Simulation summary

According to r²SCAN+rVV10, MgI in P3̄m1 has a calculated density of 3.43 g cm⁻³, an energy relative to the most stable decomposition products of 224 meV per atom and a crystal binding energy relative to isolated atoms of 2.33 eV per atom.
According to r²SCAN+rVV10, Th₃SbO₅ in P4/nmm has a calculated density of 9.91 g cm⁻³, a crystal binding energy relative to isolated atoms of 7.66 eV per atom and a DOS at EF of 0.14 per eV per atom.
At the r²SCAN+rVV10 level, Mo₂Zn₃B₂ in Cmmm shows a calculated density of 8.29 g cm⁻³, a crystal binding energy relative to isolated atoms of 4.44 eV per atom and a DOS at EF of 0.611 per eV per atom.
According to DFT (PBE), the (105) surface of Pt2BeB2 in I4/mmm has a surface energy per unit area of 0.97 J/m².
According to r²SCAN+rVV10, Lu3SbSe6 in C2/c has a net magnetization of 0.00 μB per atom.
At the r2SCAN meta-GGA level, LiAl₃Ti₂O₉ in C2/m shows a calculated density of 3.52 g cm⁻³, an energy relative to the most stable decomposition products of 76 meV per atom and a crystal binding energy relative to isolated atoms of 6.32 eV per atom.
According to r²SCAN+rVV10, against HSE06's band edges, a vacancy on the tellurium sublattice (V_Te) in YAgTe₂ in P3m1 has a donor ionisation energy (EC − ED) of 1.43 eV and a distance of the deepest defect level from a band edge of 0.29 eV.
At the VASP (PBE, half hole) level, H2N–Si–Si(O)–OCH3 dimers shows an oxygen 1s binding-energy shift ΔEB of -0.10 eV and a Si 2p core-level shift of the left atom of 0.46 eV.